Computed values

* SrSc2S4 [Pnma], Sr on Sc's site, site 4c at 0.06 0.25 0.39: r2SCAN with HSE06 band edges (remark: further charges may be stable) unpaired-electron count n_unp at a net charge of 0 1, unpaired-electron count n_unp at a net charge of -1 0.00
* tetragonal magnesium indium aluminum telluride (MgInAlTe4) [I-4, no. 82], magnesium vacancy: hybrid DFT (HSE06) (remark: further charges may be stable) (-/2-) charge transition level above the VBM 0.98 eV, (-/2-) charge transition level below the CBM 1.20 eV
* orthorhombic barium aluminum tin silicide (Ba3Al2SnSi) [Imm2, no. 44], (011) slab, top layer Ba, then Si and, on the other side, top layer Ba, then Ba and Sn: DFT (r2SCAN) mean surface energy γ 0.76 J m-2, tensile surface stress averaged over both faces and all in-plane directions 0.6 N/m
* hexagonal Li2O2 [P63/mmc], (0001) surface, ending in half a plane of Li over O, from the bulk band edges: hybrid DFT (HSE06) ionization energy 4.07 eV
* monazite-type bismuth phosphate, oxygen vacancy, 4e site (0.41, 0.2, 0.12): r2SCAN with HSE06 band edges (remark: further charges may be stable) 300 K emission peak width (FWHM) for capture of a VBM hole by the 0 charge state 0.78 eV
* orthorhombic calcium yttrium oxide (CaY2O4) [Pnma, no. 62], (100) slab, top layer half a layer of Ca, then O, O, Y, YO, O, O, YO, Y, O, O, 2 Ca and O: DFT (r2SCAN) shift of the outer Ca atoms toward the vacuum, relative to the slab midplane -0.26 angstrom
* monoclinic dysprosium oxide, neutral oxygen vacancy, lattice site 2a (0 0 0), μ_O at the O-rich limit: DFT (r2SCAN) formation energy without structural relaxation 7.00 eV, change in total magnetic moment excluding 4f moments 0.0 μB
* Hf2Ge0.75Ga0.25 [I4/mcm], random alloy: DFT (r2SCAN) cell volume per atom 19.3 Å³/atom
* trigonal lanthanum indium carbide (La9In3C2) [P-3m1, no. 164], (10-10) slab, top layer half a layer of LaIn, then 2 La: DFT (r2SCAN) shift of the outer La atoms toward the vacuum, relative to the slab midplane -0.30 angstrom, shift of the outer In atoms toward the vacuum, relative to the slab midplane -0.54 angstrom
* tetragonal BeGeAs2 [I-42d, no. 122], nickel atom occupying a germanium lattice site: r2SCAN with HSE06 band edges (0/-) charge transition level above the VBM 0.29 eV, (0/-) charge transition level below the CBM 1.01 eV, (-/2-) charge transition level above the VBM 0.94 eV, (-/2-) charge transition level below the CBM 0.35 eV
* tetragonal ordered Sn0.5Ge0.5O2 [I41md, no. 109], tin vacancy: r2SCAN with HSE06 band edges spectral width of the emission at T = 300 K (e⁻ capture, initial q = +1) 0.56 eV
* (01-18) calcite-type aluminum orthoborate surface, top layer O, then AlBO, from the bulk band edges: DFT (r2SCAN) conduction band minimum below the vacuum level 1.15 eV